Calculated properties

NpPb2Cs3S6 [C2/m, monoclinic]; r2SCAN+rVV10 shifted to the HSE06 gap; calculated absorption edge offset above Eg: 0.18 eV; absorption threshold for vertical transitions at α = 10 μm⁻¹: 2.39 eV; α_dir(589 nm): 5.4 per μm; limiting efficiency of a 0.5-micrometre-thick solar cell based on the direct absorption spectrum: 25.6 %
C10H8N6O7 [P-1, triclinic]; r2SCAN+rVV10; formation energy relative to the convex hull: 488 meV per atom; cohesive energy of the solid: 4.83 eV per atom; mass per unit volume: 1.79 g cm⁻³
AuRhMg3 [Cmcm, orthorhombic]; r²SCAN; dip position in the reflection spectrum: 570 nm; reflectance at the dip: 52 %
MnTlBr4 [P-1, triclinic]; r2SCAN+U+rVV10; largest sphere-integrated spin magnetisation: 4.01 Bohr magnetons